formula & space group & system & theory & remark & result \\
\hline
K1 O1 Rb5 S1 Te1 & P4mm, No. 99 & - & r2SCAN+D3(BJ)-ATM & doubtful: it includes the strain energy of another functional's geometry & formation energy -1.13 eV per atom \\
L21 Co2FeAl & - & - & HISS & without LO-TO splitting & highest phonon wavenumber at q = 0 (without LO–TO splitting) 340 cm^-1 \\
Ge3 Si1 Ta4 Zr4 & Amm2, No. 38 & - & HSE06 hybrid DFT & - & computed energy band gap 0.00 eV \\
Be4 Ti1 Zr1 & Immm, No. 71 & - & SOGGA & - & formation energy -0.13 eV per atom \\
Cu5 Se1 Zn1 & P4/mmm, No. 123 & - & r2SCAN+rVV10 & - & electronic DOS in a window of about ±0.2 eV centered on the Fermi energy 0.327 states/eV per atom \\
Al1 In1 N4 Sc2 & R-3m, No. 166 & - & PET-OMAD-S (machine-learned potential) & - & frequency of the lowest Γ-point optical mode (negative values denote imaginary frequencies) 117.5 cm^-1; mean phonon thermal conductivity κph at a temperature of 300 K 8.850 W/(m·K); κL perpendicular to c at 300 K 10.53 W/(m·K); lattice contribution to the c-axis thermal conductivity at 300 K 5.499 W/(m·K); direction-averaged lattice contribution to the thermal conductivity at 300 K with every element isotopically pure 8.856 W/(m·K) \\
Sc3Y2GaN6 & P-6m2 & - & DFT-LDA & doubtful: it includes the strain energy of another functional's geometry & formation energy -1.70 eV per atom \\
Al2 As1 In1 P2 & P3m1, No. 156 & +4.5% equibiaxial strain in (10-10) & HSE06 hybrid DFT & - & computed minimum direct band gap 1.053 eV \\
monoclinic copper germanium sulfide & - & - & r2SCAN meta-GGA & - & shortest Ge–neighbor distance in the first coordination shell 2.211 Å; longest Ge–neighbour distance in the first coordination sphere 2.352 Å \\
Co2 Ir1 Nb1 & P4/mmm, No. 123 & biaxially strained by +1.6% in the (110) plane, cell otherwise fixed & HSEsol & without LO-TO splitting & highest phonon wavenumber at q = 0 (without LO–TO splitting) 257 cm^-1 \\
Ba2 O6 Sn1 Zr1 & Fm-3m, No. 225 & - & PET-OMAD-S (machine-learned potential) & - & volume per atom 14.3 Å³/atom \\
Y2PdCuAl4 & Amm2 & - & N12 & - & volume per atom 18.2 Å³/atom \\